Calculated properties

Task: estimate the LDA result for CdSnBr4 in C2/m.
Answer: cell volume per atom 29.4 Å³ per atom

Task: estimate the LDA result for LuB4 in P4/mbm.
Answer: cell volume per atom 9.4 Å³ per atom

Task: estimate the CHGNet 0.3.0 (machine-learned potential) result for cubic Sr3VO4 in Pm-3m.
Answer: cell volume per atom 16.0 Å³ per atom

Task: estimate the PET-OMat-S (machine-learned potential) result for orthorhombic CoNiGeSi in Pmm2.
Answer: cell volume per atom 12.3 Å³ per atom